At the DFT (r2SCAN) level, a (111) slab of Mo₂ReAl (Fm-3m, no. 225) shows a specific surface energy of 2.66 J/m2.

At the DFT (r2SCAN) level, a (001) slab of K₉BaO(CN₂)₄F (P2, no. 3) shows a specific surface energy of 0.26 J/m2.

According to DFT (r2SCAN), a (10-12) slab of Zr₄SnB₂N₂ (P3m1, no. 156) has a specific surface energy of 2.10 J/m2.

According to DFT (r2SCAN), a (0001) slab of Pt₂Ti₄N₃ (P-3m1, no. 164) has a specific surface energy of 1.14 J/m2.

At the DFT (r2SCAN) level, a (110) slab of Ta₃NbNi₂ (Fmm2, no. 42) (spin polarization neglected) shows a specific surface energy of 2.83 J/m2.

According to DFT-PBEsol, a (010) slab of Bi₂Si₂O₇ (C2/m, no. 12) has a specific surface energy of 0.49 J/m2.

At the DFT (r2SCAN) level, the (100) surface of GeS2 (I-42d) shows a specific surface energy of 0.09 J/m2.

At the DFT (r2SCAN) level, a (201) slab of Li₂Rh₂ZnAl₂Si (P-4m2, no. 115) shows a specific surface energy of 1.29 J/m2.

At the DFT (r2SCAN) level, a (112) slab of Na₂Li₂Sr₂CaSi₂N₆ (Cm, no. 8) (remark: may be polar) shows a specific surface energy of 0.83 J/m2.

At the r2SCAN+rVV10 level, a (111) slab of RbKPbSnBr₂Cl₄ (P-1, no. 2) (remark: perhaps lowered by a distortion) shows a specific surface energy of 0.24 J/m2.

At the DFT (r2SCAN) level, a (110) slab of tetragonal TlInSe₂ (I4/mcm, no. 140) (remark: may be polar) shows a specific surface energy of 0.58 J/m2.

At the r2SCAN+rVV10 level, a (2-1-13) slab of (XeF₂)(TeF₆) (R-3, no. 148) shows a specific surface energy of 0.09 J/m2.

According to DFT (r2SCAN), a (10-14) slab of Mg₂Ni₃Pt (R-3m, no. 166) has a specific surface energy of 1.78 J/m2.

At the DFT (r2SCAN) level, a (101) slab of Hf₃ZrO₆ (Cmm2, no. 35) shows a specific surface energy of 1.79 J/m2.

At the r2SCAN+rVV10 level, a (150) slab of HgBe₄Te₅ (C222, no. 21) shows a specific surface energy of 0.46 J/m2.

According to DFT (r2SCAN), a (10-10) slab of InAs₃O₉ (P-6c2, no. 188) has a specific surface energy of 0.64 J/m2.